Calculated properties

crystal & space group & case & functional & remark & principal component of A(¹⁷O) with the smallest absolute value [MHz] & oxygen-17 hyperfine interaction tensor eigenvalue with the middle absolute value [MHz] & principal component of A(¹⁷O) with the largest absolute value [MHz] & core correction A1c to the ¹⁷O Fermi-contact hyperfine coupling [MHz] \\
\hline
monoclinic HfO2 & P21/c & Cd on Hf's site, charge -1, spin 1/2, about C1 symmetry, nucleus: O with 3 Hf at 2.13 to 2.20 Å and 1 Cd at 2.35 Å, 2.67 Å from the atom with the most spin & hybrid DFT (HSE06) & this charge is never the stable one & 0.66 & 1.14 & -15.4 & 4.48 \\